CsLiSnS₂ (C2/m) | r²SCAN | ΔE_f: -1.14 eV per atom
SrCaO₄ (P2/c) | LDA (remark: doubtful: it includes the strain energy of another functional's geometry) | ΔE_f: -2.30 eV per atom
In5AsSb4 (Imm2) | LDA (remark: doubtful: it includes the strain energy of another functional's geometry) | ΔE_f: -0.09 eV per atom
PbFCl-type LaSeF (P4/nmm) | GGA-PBEsol | ΔE_f: -3.03 eV per atom